crystal, symmetry, functional, electron effective mass [m_e]
tetragonal Hg₂BeMgTe₄, I-42m, r²SCAN, 0.10
tetragonal ordered Mg₀.₅Cd₀.₅SiP₂, I-4, HSEsol, 0.36
monoclinic FrBr₂, C2/m, LAK, 1.06
Sr2MgBi2, Cmc21, TASK, 0.32